{"compound": "amorphous phase of In-Ga-Zn-O with 2:1:3 cation stoichiometry", "system": "Zn atom (with a share of the trapped electrons; neighbours O at 1.97, 2.00 and 2.01 Å; nearest metal In at 2.65 Å; 2.88 Å from the defect) at an O vacancy holding one H (charge -1; as H on metal; the missing O was bonded to 1 Ga and 3 Zn; nearest metals Ga at 1.8 Å, Zn at 1.9 Å, Zn at 2.5 Å, Zn at 2.9 Å and Zn at 3.3 Å)", "method": "HSE06 ΔSCF on r²SCAN geometries", "remark": "not checked against measurements; a learned potential made the glass; it may ionize in a larger cell; metals trap two of the electrons, and in HSE06 such forms are almost never as stable as charge +1; without the cell's charged background, about 0.2 eV higher per unit of positive charge", "Zn 2p core-level shift (CLS) from the mean Zn binding energy in the pristine film [eV]": -0.53}
{"compound": "amorphous In-Zn oxide (In:Zn = 1:5)", "system": "Zn atom (with a share of the trapped electrons; neighbours O at 1.92, 2.01 and 2.01 Å; nearest metal In at 2.52 Å; 1.91 Å from the defect) at an O vacancy with one H 3.5 Å away (charge -1; as H on metal; the missing O was bonded to 1 In and 3 Zn; the metals nearest to the vacant site are In at 1.6 Å, Zn at 1.9 Å, Zn at 2.6 Å, Zn at 2.6 Å and Zn at 3.0 Å)", "method": "r²SCAN ΔSCF", "remark": "not checked against measurements; a learned potential made the glass; metals trap two of the electrons, and in HSE06 such forms are almost never as stable as charge +1; includes a lasting rearrangement of the glass; without the cell's charged background, about 0.2 eV higher per unit of positive charge", "Zn 2p core-level shift (CLS) from the mean Zn binding energy in the pristine film [eV]": 0.40}
{"compound": "amorphous Ga-Zn oxide (Ga:Zn = 1:2)", "system": "Zn atom (neighbours O at 1.90, 1.96 and 2.05 Å; H at 1.68 Å; nearest metal Zn at 2.79 Å; 1.68 Å from the defect) at an O vacancy holding two H (charge +2; as one H on metal and a hydroxyl; the missing O was bonded to 4 Zn; nearest metals Zn at 1.8 Å, Zn at 1.9 Å, Zn at 2.1 Å, Zn at 2.4 Å and Zn at 3.4 Å)", "method": "r²SCAN ΔSCF", "remark": "not checked against measurements; a learned potential made the glass; without the cell's charged background, about 0.2 eV higher per unit of positive charge", "Zn 2p core-level shift (CLS) from the mean Zn binding energy in the pristine film [eV]": 0.45}
{"compound": "wurtzite aluminium nitride", "system": "Zn_Al-Zr_Al, charge 0, atom: Zn with 4 N at 2.00 to 2.06 Å, part of the defect", "method": "PBEsol ΔSCF on r²SCAN geometries", "remark": "such values missed their lab check, which had only other elements", "Zn 2p core-level binding energy shift relative to substitutional Zn on the Al site in charge state -1 [eV]": 0.61}